DFT results

| compound | space group | theory | electron effective mass in the ab plane [m0] | electron effective mass along the c axis [m0] |
|---|---|---|---|---|
| TlBe<sub>2</sub>WF<sub>8</sub> | R-3, no. 148 | r2SCAN+U | 0.78 | 0.51 |